Computed values

anatase TiO2 (space group I41/amd), -0.5% uniaxial strain along [100] by GFN1-xTB (tight binding) => total energy per atom referenced to zero strain 0.077 meV/atom, uniaxial stress σ (positive in tension) -0.426 GPa
NbMo3Se7Te (space group P3m1), +1% biaxial strain in the (0001) plane by r2SCAN+D3(BJ) => total energy per atom referenced to zero strain 2.582 meV/atom, average in-plane stress (tensile positive) 2.049 GPa